When W3GeSi5 in Imm2 ((001) biaxial strain, ε∥ = +1.6%, ε⊥ = 0) is calculated with PBE (remark: doubtful), the average DOS within approximately ±0.2 eV of the Fermi level is 0.111 states/eV per atom. We ran SCAN on Fe2PI in P-6m2 and found that its average DOS within approximately ±0.2 eV of the Fermi level is 1.177 states/eV per atom, its ⟨vF⟩ is 2.259 10⁵ m/s, its spin polarisation in the vicinity of the Fermi level is -45.71 % and its largest single-site spin moment (m_max) is 2.593 μ_B. We ran r²SCAN on PtPd2NiSi4 in Pm and found that its average DOS within approximately ±0.2 eV of the Fermi level is 0.254 states/eV per atom. We ran WC on Co5Pd3 in C2/m (-4.5% uniaxial strain along [010]) and found that its average DOS within approximately ±0.2 eV of the Fermi level is 1.019 states/eV per atom, its spin polarisation in the vicinity of the Fermi level is -71.94 % and its largest single-site spin moment (m_max) is 1.882 μ_B. We ran rev-vdW-DF2 on In2SbBr in P-6m2 and found that its average DOS within approximately ±0.2 eV of the Fermi level is 0.291 states/eV per atom. We ran optB88-vdW on the Re-Cu-Ga compound Re2CuGa in P4/mmm and found that its average DOS within approximately ±0.2 eV of the Fermi level is 0.702 states/eV per atom and its ⟨vF⟩ is 4.974 10⁵ m/s. When the platinum iridium nickel silicide Pt2IrNiSi4 in Pm (+1.5% strain applied along the [001] axis) is calculated with PBE, the average DOS within approximately ±0.2 eV of the Fermi level is 0.258 states/eV per atom, the strain energy per atom is 2.021 meV per atom and the σ (uniaxial, tension positive) is 3.014 GPa. When HfMoSi2C4 in P3m1 (-1% biaxial strain in the (0001) plane) is calculated with r²SCAN (remark: doubtful), the average DOS within approximately ±0.2 eV of the Fermi level is 0.238 states/eV per atom. When Ti2Ni2As3F3 in R3 is calculated with PBEsol, the average DOS within approximately ±0.2 eV of the Fermi level is 0.694 states/eV per atom. We ran LDA on Bi2Te3-type In2Te3 in R-3m (+2.4% biaxial strain in the (0001) plane) and found that its average DOS within approximately ±0.2 eV of the Fermi level is 0.312 states/eV per atom. When MoReS3Se in P3m1 (+3% uniaxial strain along [1-100], other dimensions held) is calculated with r²SCAN, the average DOS within approximately ±0.2 eV of the Fermi level is 0.487 states/eV per atom. When the molybdenum iron germanide Mo3Fe3Ge2 in Pmmm (-3% strain applied along the [100] axis) is calculated with PBE, the average DOS within approximately ±0.2 eV of the Fermi level is 0.845 states/eV per atom, the spin polarisation in the vicinity of the Fermi level is -30.31 %, the largest single-site spin moment (m_max) is 2.313 μ_B, the strain energy per atom is 3.012 meV per atom and the σ (uniaxial, tension positive) is -2.487 GPa. We ran PBEsol on ZrSeTe in P-6m2 (remark: doubtful) and found that its average DOS within approximately ±0.2 eV of the Fermi level is 0.435 states/eV per atom. We ran r²SCAN on the barium palladium antimonide BaPd2Sb2 in P4/mmm and found that its average DOS within approximately ±0.2 eV of the Fermi level is 0.367 states/eV per atom. When Pb4SnCGe4 in R3m is calculated with PBEsol, the average DOS within approximately ±0.2 eV of the Fermi level is 0.210 states/eV per atom. We ran rev-vdW-DF2 on PbCdSe2 in P-6m2 and found that its average DOS within approximately ±0.2 eV of the Fermi level is 0.357 states/eV per atom. When V6BC3 in Amm2 is calculated with r2SCAN+rVV10+SOC, the average DOS within approximately ±0.2 eV of the Fermi level is 0.471 states/eV per atom. We ran revPBE on ReTaS2Te2 in P-6m2 and found that its average DOS within approximately ±0.2 eV of the Fermi level is 1.042 states/eV per atom. We ran PBE on SrIn2 in P63/mmc (+1% uniaxial strain along [1-100]) and found that its average DOS within approximately ±0.2 eV of the Fermi level is 0.178 states/eV per atom, its strain energy per atom is 0.547 meV per atom and its σ (uniaxial, tension positive) is 0.566 GPa. We ran PBE on the bismuth ruthenium iron oxide BiRuFe2O6 in R3 and found that its average DOS within approximately ±0.2 eV of the Fermi level is 0.561 states/eV per atom, its spin polarisation in the vicinity of the Fermi level is -87.34 % and its largest single-site spin moment (m_max) is 3.635 μ_B. When hexagonal tantalum disilicide is calculated with rSCAN, the average DOS within approximately ±0.2 eV of the Fermi level is 0.329 states/eV per atom. When FeKSSe in Cc (+2.4% isotropic strain within the (001) plane) is calculated with PBEsol (remark: not the ground state), the average DOS within approximately ±0.2 eV of the Fermi level is 0.477 states/eV per atom, the spin polarisation in the vicinity of the Fermi level is 42.31 %, the largest single-site spin moment (m_max) is 2.263 μ_B, the strain energy per atom is 3.599 meV per atom and the mean in-plane stress (negative in compression) is 0.918 GPa. We ran PBE on Ti2CSi in R-3m (pressure: 2 GPa) and found that its average DOS within approximately ±0.2 eV of the Fermi level is 0.464 states/eV per atom and its ⟨vF⟩ is 3.945 10⁵ m/s. When TaPtSe4 in P2/m is calculated with AM05, the average DOS within approximately ±0.2 eV of the Fermi level is 0.563 states/eV per atom.